First-principles data

formula, space group, method, bulk modulus [GPa]
Co5Ga8, P4/mmm, DFT (r2SCAN), 126
YZr2Pt2AuSb4, I-42d, DFT (r2SCAN), 116